Calculated properties

| Formula | Symmetry | Method | Result |
|---|---|---|---|
| Tm₂GeO₅ | Pnma | DFT-HSE06 | calculated density 8.15 g/cm3; energy above the convex hull of competing phases 5 meV/atom |
| TaMoTe2S2 | P-3m1 | optB86b-vdW | calculated density 7.47 g/cm3; energy above the convex hull of competing phases 41 meV/atom; DOS at the Fermi level 0.58 per eV per atom |
| Sr₄Bi₂O | I4/mmm | r2SCAN+rVV10 | calculated density 5.39 g/cm3; energy above the convex hull of competing phases 317 meV/atom; cohesive energy of the solid 3.65 eV per atom |
| K₅Li₃Ba₄Mg₄H₂₄ | R3m | DFT-r2SCAN | calculated density 2.60 g/cm3; energy above the convex hull of competing phases 65 meV/atom; cohesive energy of the solid 2.42 eV per atom |